We ran LDA on the β-Co(001) surface (thickness t = 8.7 Å) (remark: doubtful: it includes the strain energy of another functional's geometry) and found that its surface energy is 3.2 J/m². In experiments on Co (Fm-3m), the mean surface energy is 2.282 J/m² (high temperature, near melting point).
We ran PET-OMat-S (machine-learned potential) on the scheelite-type PbMoO$_4$(001) surface (thickness t = 6.0 Å) and found that its surface energy is 0.2 J/m².
We ran r2SCAN on the SrAlSi(11$\bar{2}$0) surface in P$\bar{6}$m2 (thickness t = 6.4 Å) and found that its surface energy is 1.0 J/m².
We ran SevenNet-0 (machine-learned potential) on the (100) surface of Hg3S2Se in I-4m2 (8.4 Å film) and found that its surface energy is 0.1 J/m².